First-principles data

Compound  Space group  Case  Theory  Remark  Result  experimental value
Ba3Ho2O6  R-3c  compare: mixture  DFT-LDA  4f levels left out  volume in the local-density approximation 16.67 Å³ per atom; LDA-calculated formation enthalpy ΔH_f at 0 K -3.356 eV per atom  -
KNi2S3  R-3m  compare: mixture  DFT-LDA  -  volume in the local-density approximation 18.86 Å³ per atom; LDA-calculated formation enthalpy ΔH_f at 0 K -0.700 eV per atom  -
Zr2Ni3Si  P6_3/mmc, No. 194  compare: mixture  DFT-LDA  -  volume in the local-density approximation 13.39 Å³ per atom; LDA-calculated formation enthalpy ΔH_f at 0 K -0.702 eV per atom  -
La2SbAs  R-3m, No. 166  compare: mixture  DFT-LDA  -  volume in the local-density approximation 30.22 Å³ per atom; LDA-calculated formation enthalpy ΔH_f at 0 K -1.385 eV per atom  -
CdI2-type PtO2  -  compare: structure  DFT-LDA  -  volume in the local-density approximation 11.09 Å³ per atom; LDA-calculated formation enthalpy ΔH_f at 0 K -0.760 eV per atom  PtO2 (phase not stated): formation enthalpy -134 kJ/mol, or -0.464 eV/atom (298 K)
ThSnOS2  P4/nmm, No. 129  compare: mixture  DFT-LDA  -  volume in the local-density approximation 19.67 Å³ per atom; LDA-calculated formation enthalpy ΔH_f at 0 K -2.134 eV per atom  -
ThIrGe  Pnma, No. 62  compare: mixture  DFT-LDA  -  volume in the local-density approximation 19.58 Å³ per atom; LDA-calculated formation enthalpy ΔH_f at 0 K -0.909 eV per atom  -
HfZrCo4  F-43m, No. 216  compare: unasked  DFT-LDA  -  volume in the local-density approximation 12.64 Å³ per atom; LDA-calculated formation enthalpy ΔH_f at 0 K -0.433 eV per atom; largest atomic magnetic moment in the local density approximation 0.00 Bohr magnetons  -